First-principles data

| Formula | Space group | Case | Functional | Result | observed |
|---|---|---|---|---|---|
| Li5Ni | P-62m, no. 189 | with the lattice vectors of Li5Pd | TPSS | DOS within ~0.2 eV of EF 0.394 states/eV per atom | - |
| YIn3 | I4/mmm, no. 139 | - | mBEEF | DOS within ~0.2 eV of EF 0.489 states/eV per atom; mean carrier speed at the Fermi energy 8.026 10⁵ m/s | - |
| MnAl | Pm-3m, no. 221 | (110) biaxial strain, ε = -1.6% | DFT-LDA | DOS within ~0.2 eV of EF 1.075 states/eV per atom; mean carrier speed at the Fermi energy 2.737 10⁵ m/s; near-EF spin polarization -81.76 %; maximum local spin moment 1.732 μ_B; mean in-plane normal stress in the tension-positive convention -5.950 GPa | unstrained MnAl (τ, P4/mmm): ordered moment = 1.94 μB (for Mn) |
| TaPtSe3Te | Cm, no. 8 | (100) biaxial strain, ε = -2.4% | HSE06+D3(BJ) | DOS within ~0.2 eV of EF 0.407 states/eV per atom; total energy per atom referenced to zero strain 12.36 meV/atom; mean in-plane normal stress in the tension-positive convention -3.808 GPa | - |
| WPt3Cu2 | P4/mmm, no. 123 | - | r2SCAN meta-GGA | DOS within ~0.2 eV of EF 0.538 states/eV per atom; direction-averaged Drude plasma frequency 5.490 eV; ab-plane unscreened plasma frequency 5.882 eV; intraband plasma frequency ωp (E ∥ c) 4.607 eV; ⟨ρλ⟩ (orientational average) 9.470 10⁻¹⁶ Ω m²; ρλ figure of merit for basal-plane transport 8.073 10⁻¹⁶ Ω m² | - |
| AlLa | Pm-3m, no. 221 | with the lattice vectors of MgLa | GGA-PBEsol | DOS within ~0.2 eV of EF 0.456 states/eV per atom; mean carrier speed at the Fermi energy 4.460 10⁵ m/s; direction-averaged Drude plasma frequency 3.048 eV; ⟨ρλ⟩ (orientational average) 31.95 10⁻¹⁶ Ω m² | - |
| MgPdCuSi | F-43m | - | r2SCAN meta-GGA | DOS within ~0.2 eV of EF 0.250 states/eV per atom; mean carrier speed at the Fermi energy 10.11 10⁵ m/s | - |
| VB | I41/amd, no. 141 | - | r2SCAN meta-GGA | DOS within ~0.2 eV of EF 0.325 states/eV per atom; relative total energy (Cmcm phase taken as zero) 10.61 meV/atom | - |